Calculated properties

YMg3P3 in P-31m; r2SCAN+rVV10; net moment 0.00 μB per atom
CuMoF5 in C2/c; HSE06; calculated band gap 1.88 eV
antiperovskite Lu3InN in Pm-3m; r²SCAN; net moment 0.00 μB per atom
Ba2CuZrN3 in Cmcm; r²SCAN; energy of formation -0.97 eV per atom
VO2F in Cc; r²SCAN; bulk modulus 33 GPa
WMoRe4C4 in P-6m2, (10-10) face; r²SCAN; surface energy 3.67 J/m²
LiMn2Pd3 in Pmma; r²SCAN; energy of formation -0.51 eV per atom
Fe2GaVO6 in P21/m; r2SCAN+U; largest atomic moment 3.96 μB; magnetisation 0.21 T; lead of parallel spins over the best other order -150 meV per magnetic atom
CuZnMnGaO4 in I-4; r2SCAN+U; shear modulus 30 GPa; Young's modulus 83 GPa
RuO(NO3)2 in P21/c; r2SCAN+rVV10; energy of formation -0.52 eV per atom
ZrTiCr2Ge2 in P4/nmm; r²SCAN; shear modulus 79 GPa; Young's modulus 193 GPa
NiFe3O6 in P21; r2SCAN+U; shear modulus 87 GPa; Young's modulus 228 GPa
Fe2CuGe in P4/mmm; r²SCAN (remark: the magnetic order is undecided); largest atomic moment 2.82 μB; magnetisation 1.23 T; size of the spin polarisation at Fermi level 1 %; lead of parallel spins over the best other order 0.0 meV per magnetic atom
CuInXeBr4 in C2/c; r2SCAN+rVV10; energy of formation -0.66 eV per atom
MoCrB4 in R3m; r²SCAN; logarithmic mean energy of the phonons that couple in r2SCAN 38.4 meV; London penetration depth without defects in r2SCAN 44 nm; coherence length without defects in r2SCAN 4126 nm; product of λ and the phonons' mean square energy in r2SCAN 774 meV²
SbO2 in C2, (011) face; r²SCAN (remark: perhaps lowered by a distortion); surface energy 0.58 J/m²